Computed values

At the PBEsol on r2SCAN+rVV10 geometries level, a freestanding anatase-phase (I41/amd) TiO<sub>2</sub> nanosheet with (101) faces and 6 cation layers (p(2×1), clean surfaces, 2 substitutional Al at Ti sites with 1 O vacancy per 39 Å² cell, dopants in the surface cation layer) (remark: the same calculation in r2SCAN+rVV10 missed its lab check) shows a segregation energy relative to the film center (negative = favorable) of -0.083 eV per Al.